GAM gives Cd3Zn2Te4Se in Cm a volume of 34.1 Å3/atom.
DFT-PBEsol gives a (100) slab of FeZr2Si2 in No. 127 (film 9.2 angstroms in thickness) a surface energy σ of 2.34 J/m².
PBEsol+D3 gives ordered CaSe0.8Te0.2 in No. 87 a calculated Eg^dir of 2.563 eV.
DFT-r2SCAN predicts that Ga3RhCa3Ge2 in No. 189 has a volume of 20.0 Å3/atom.
DFT (LDA) gives neutral interstitial aluminum in Al2LaSi2 in No. 164 (45-atom cell, μi = μi(pure element)) (remark: doubtful: it includes the strain energy of another functional's geometry) a defect formation enthalpy ΔHf of 0.55 eV.
vdW-DF-cx gives a two-dimensional structure of Ga2InTe3 in No. 12 (1-layer slab) an ionization potential of 4.97 eV.
DFT-HSE06 predicts that a gold-for-palladium substitution (13-fold site) in ZnPd2Zr3 in No. 99 (substituted fraction x = 1/8) has a density of states within about 0.4 eV of the Fermi energy of 0.582 states/eV per atom.
r2SCAN+rVV10 predicts that a two-dimensional structure of ordered Sn0.5Ge0.5Se in No. 14 (1-layer slab) has a me* of 0.24 mₑ.
AM05 predicts that a copper-for-nickel substitution in NiRuSrSi2 in No. 119 (substituted fraction x = 1/5) has a density of states within about 0.4 eV of the Fermi energy of 0.488 states/eV per atom.
Measurements on undoped NaNbO3 (perovskite, Pbcm) find a band gap of 3.3 eV. TPSSh gives a cadmium-for-sodium substitution in rhombohedral sodium niobate in No. 161 (substituted fraction x = 1/8) a calculated largest gap near EF of 2.733 eV, a calculated gap between the highest occupied and lowest unoccupied levels of 0.000 eV, a M_tot per cell of 1 μ_B and a max. atomic spin moment ms of 0.181 μ_B.
DFT-PBEsol predicts that Ta5WRu6 in Immm has a ΔEf of -0.31 eV/atom.
DFT-r2SCAN predicts that the (001) surface of HfPd4Au4 in I4/mmm (7.8 Å film) has an E_vac − EF of 4.64 eV.
r2SCAN+rVV10 predicts that a germanium-for-antimony substitution (site 1 of 2) in SnSb4Te7 in No. 164 (substituted fraction x = 1/12) (remark: doubtful) has a substitution energy E_sub of 0.21 eV.
vdW-DF predicts that a sheet of Hf5SSe9 in Cm (2 layers) has an ionization potential of 5.71 eV.
Experiment gives Ga2Se3 (β, Cc) a band gap of 2.04 eV (77 K, indirect, electroabsorption). r2SCAN+D3(BJ) predicts that gallium(III) selenide in No. 12 has a calculated largest gap near EF of 1.596 eV and a calculated gap between the highest occupied and lowest unoccupied levels of 1.596 eV.
PBEsol+DMFT gives a neutral vacancy on the iron sublattice (site 1 of 6) in PtCoFe9Mn in No. 99 (24-atom supercell) a largest lasting magnetic moment of any d shell in the paramagnetic regime of 3.059 μ_B and a largest unscreened (instantaneous) d-shell local moment of 3.367 μ_B.
rev-vdW-DF2 predicts that Sc3In2Al in P4/mmm has a density of states within about 0.4 eV of the Fermi energy of 0.837 states/eV per atom.
MACE-MPA-0 (machine-learned potential) predicts that SnTeO5 in No. 15 has a Debye temperature (elastic) of 275.5 K.
DFT-PBEsol gives a slab cut parallel to the (10-10) plane of AuV6 (approximately 10 Å thick, {541} in cubic notation, with niobium replacing the outermost vanadium) a mean NN distance of 2.490 Å, a geometric thickness (center to center of the outermost atoms) of 9.117 Å and a distance from a substituted site to the nearest host atom in the film of 2.532 Å.
DFT-PBEsol gives GaGe2Sb in I-42d a lowest ω_opt(Γ) (< 0 if imaginary) of 55.26 cm^-1.
DFT-PBEsol predicts that a (001) film of Pt3AgCu8 (about 13 Å thick ({111} on the underlying cubic axes)) (remark: doubtful) has a density of states within about 0.2 eV of the Fermi energy of 0.373 states/eV per atom.
DFT-HSE06 gives a rhenium-for-indium substitution (site 2 of 2) in γ-indium monoselenide in No. 160 (substituted fraction x = 1/14) (remark: doubtful: it includes the strain energy of another functional's geometry) a substitution energy E_sub of 4.01 eV.
DFT-PBEsol predicts that a zinc-for-gallium substitution in GaSiTe4 in No. 82 (substituted fraction x = 1/8) has a density of states within about 0.4 eV of the Fermi energy of 0.528 states/eV per atom.
Measurements on CaAu2Ge2 (I4/mmm) find a = 4.43, c = 10.23 Å (ThCr2Si2 type, X-ray diffraction). DFT-r2SCAN predicts that CaAu2Ge2 in I4/mmm has a lattice parameter a of 4.447 Å and a unit-cell parameter c of 10.34 Å.
DFT-PBEsol predicts that SrPtTe in Cmcm has a volume of 25.7 Å3/atom.
DFT-r2SCAN gives a (10-10) slab of Sn2SrSe3 in No. 164 (film 14.8 angstroms in thickness) (remark: doubtful: it includes the strain energy of another functional's geometry) a surface energy σ of 0.37 J/m².
MS-B86bl predicts that a (0001) slab of Zn3Zr in No. 194 (film 4.3 angstroms in thickness) has an E_vac − EF of 4.22 eV.
DFT (LDA) gives a (11-20) slab of InKSbH in No. 160 (film 11.3 angstroms in thickness) an ionization potential of 4.04 eV.
DFT-r2SCAN gives the (11-20) surface of Ti2GeN in R-3m (9.0 Å film) an E_vac − EF of 3.34 eV.
DFT-HSE06 gives a (100) slab of Sn2SrTe3 in No. 71 (film 9.1 angstroms in thickness) a mean NN distance of 3.010 Å, a slab thickness between the outermost nuclei of 7.199 Å and a min. internuclear distance of 2.925 Å.
DFT-HSE06 predicts that a chlorine-for-tellurium substitution in ordered YTe0.5Se0.5 in No. 99 (substituted fraction x = 1/8) has a substitution energy E_sub of 0.21 eV.
DFT-PBEsol predicts that the (110) surface of MnSn4Te5 in I4 (20.7 Å film) (remark: not the ground state) has a surface energy σ of 0.32 J/m².